| formula | space group | case | functional | result | experiment |
|---|---|---|---|---|---|
| perovskite potassium trifluoronickelate | Pm-3m | - | DFT-r2SCAN | lattice constant a 3.994 Å | a = 4.01 Å (cubic, single crystal, 275 K, X-ray Bond technique) |
| A15 PdV3 | - | arsenic substitutional on palladium (As_Pd), 25% As | DFT-r2SCAN | lattice constant a 4.762 Å; mean distance from the doped site to its 12 nearest neighbours 2.591 Å; change in volume per atom -1.197 % | - |
| TiZr3N | R-3m | iron substitutional on titanium (Fe_Ti), 1 in 7 | DFT-r2SCAN | lattice constant a 6.351 Å; lattice constant c 7.780 Å; mean distance from the doped site to its 12 nearest neighbours 3.154 Å; change in volume per atom -0.318 % | - |
| HfMnIr2 | Fm-3m | - | DFT-r2SCAN | lattice constant a 6.332 Å | - |
| Nb13Rh3 | Amm2 | Pt substituting for Rh (next to 11 Nb and 3 Rh), 1 in 6 | DFT-r2SCAN | lattice constant a 6.579 Å; lattice constant b 9.188 Å; lattice constant c 9.111 Å; mean distance from the doped site to its 14 nearest neighbours 3.011 Å; change in volume per atom 0.288 % | - |
| NbPt3 | P21/m | Mn substituting for Pt (site 3 of 4), 1 in 24 | DFT-PBEsol | lattice constant a 4.871 Å; lattice constant b 5.520 Å; lattice constant c 9.295 Å; mean distance from the doped site to its 12 nearest neighbours 2.774 Å; change in volume per atom -0.255 % | - |
| ZrTi2PdSi4 | Pm | - | DFT-r2SCAN | lattice constant a 5.171 Å; lattice constant b 3.699 Å; lattice constant c 6.536 Å; β of the conventional cell 94.71 ° | - |
| ZnCd6MgSe8 | P-42m | - | DFT-r2SCAN | lattice constant a 6.051 Å; lattice constant c 12.10 Å | - |